Computed values

With CCSD(T)//ωB97X-D3(BJ), we obtain for the gas-phase dissociation ZrCl2(NMe2) → ZrCl(NMe2) + Cl (remark: not checked against measurements; a ground state's spin is unsure) a BDE at 0 K of 5.49 eV.
Calculations on the gas-phase dissociation YEtCl2 → YCl2 + C2H5 with r2SCAN-D4//ωB97X-D3(BJ) (remark: not checked against measurements) yield a BDE at 0 K of 2.63 eV.
Calculations on the gas-phase dissociation SiH3(OiPr) → SiH2(OiPr) + H with CCSD(T)//ωB97X-D3(BJ) (remark: not checked against measurements) yield a BDE at 0 K of 3.92 eV.
With PBE0-D3(BJ)//ωB97X-D3(BJ), we obtain for the gas-phase dissociation C2F6 → CF3 + CF3 (parent molecule: hexafluoroethane) (remark: not checked against measurements) a BDE at 0 K of 3.90 eV.
Calculations on the gas-phase dissociation Si(NMe2)(OH) → Si(OH) + NMe2 with PBE0-D3(BJ)//ωB97X-D3(BJ) (remark: not checked against measurements) yield a BDE at 0 K of 3.86 eV.
With PBE0-D3(BJ)//ωB97X-D3(BJ), we obtain for the reaction AsCl₂(g) → AsCl(g) + Cl(g) (remark: not checked against measurements) a BDE at 0 K of 3.21 eV.
Calculations on the reaction CuCl(OH₂)(g) → Cu(OH₂)(g) + Cl(g) with CCSD(T)//ωB97X-D3(BJ) (remark: not checked against measurements) yield a BDE at 0 K of 4.83 eV.
With r2SCAN-D4//ωB97X-D3(BJ), we obtain for the gas-phase dissociation BH(NMe2) → BH + NMe2 (remark: not checked against measurements) a BDE at 0 K of 4.95 eV.
With CCSD(T)//ωB97X-D3(BJ), we obtain for the loss of one Fe atom from Fe(OH) to give OH in the gas phase (remark: not checked against measurements; a ground state's spin is unsure) a BDE at 0 K of 3.47 eV.
Calculations on W(OH)₃ → W(OH)₂ + OH (gas phase) with CCSD(T)//ωB97X-D3(BJ) (remark: not checked against measurements; a ground state's spin is unsure) yield a BDE at 0 K of 4.20 eV.
Calculations on the gas-phase dissociation SnI4 → SnI3 + I with r2SCAN-D4//ωB97X-D3(BJ) (remark: not checked against measurements) yield a BDE at 0 K of 2.16 eV.
With r2SCAN-D4//ωB97X-D3(BJ), we obtain for IrO₂(OH)₂ → IrO₂(OH) + OH (gas phase) (remark: not checked against measurements) a BDE at 0 K of 1.93 eV.
Calculations on the gas-phase dissociation AlMe2(dmp) → AlMe2 + dmp (dmp: 3-dimethylaminopropyl) with ωB97M-V//ωB97X-D3(BJ) (remark: not checked against measurements) yield a BDE at 0 K of 4.49 eV.
With PBE0-D3(BJ)//ωB97X-D3(BJ), we obtain for the gas-phase dissociation NiCp2 → NiCp + Cp (remark: not checked against measurements) a BDE at 0 K of 3.48 eV.
With B2GP-PLYP-D3(BJ)//ωB97X-D3(BJ), we obtain for the reaction AsI₂(g) → AsI(g) + I(g) (remark: not checked against measurements) a BDE at 0 K of 1.98 eV.
With r2SCAN-D4//ωB97X-D3(BJ), we obtain for the gas-phase dissociation (CF3)2CHOH → (CF3)2COH + H (parent molecule: hexafluoroisopropanol) (remark: not checked against measurements) a BDE at 0 K of 3.82 eV.
With r2SCAN-D4//ωB97X-D3(BJ), we obtain for the gas-phase dissociation CF2ClBr → CF2Cl + Br (remark: not checked against measurements) a BDE at 0 K of 2.66 eV.
Calculations on the gas-phase dissociation AlMe(OEt) → AlMe + OEt with CCSD(T)//ωB97X-D3(BJ) (remark: not checked against measurements; a structure keeps a stray imaginary mode) yield a BDE at 0 K of 3.37 eV.
With r2SCAN-D4//ωB97X-D3(BJ), we obtain for the gas-phase dissociation HfMeF2 → HfF2 + CH3 (remark: not checked against measurements; the spin-orbit correction may lower a closed shell slightly too much) a BDE at 0 K of 3.10 eV.
With ωB97M-V//ωB97X-D3(BJ), we obtain for the reaction IrF₆(g) → IrF₅(g) + F(g) (remark: not checked against measurements; includes a large, rough spin-orbit shift) a BDE at 0 K of 2.86 eV.
With B2GP-PLYP-D3(BJ)//ωB97X-D3(BJ), we obtain for the reaction SnCl(NH₂)(g) → Sn(NH₂)(g) + Cl(g) (remark: not checked against measurements) a BDE at 0 K of 4.08 eV.
Calculations on the gas-phase dissociation MoOCl(NEtMe) → MoCl(NEtMe) + O with ωB97M-V//ωB97X-D3(BJ) (remark: not checked against measurements; a ground state's spin is unsure) yield a BDE at 0 K of 6.46 eV.
Calculations on the reaction NbOBr(g) → NbBr(g) + O(g) with CCSD(T)//ωB97X-D3(BJ) (remark: not checked against measurements; some of this molecule's thresholds have a large triples correction) yield a BDE at 0 K of 7.68 eV.
With B2GP-PLYP-D3(BJ)//ωB97X-D3(BJ), we obtain for the gas-phase dissociation Cu(hfac)(vtms) → Cu(vtms) + hfac (hfac: hexafluoroacetylacetonato, vtms: vinyltrimethylsilane) (remark: not checked against measurements) a BDE at 0 K of 5.52 eV.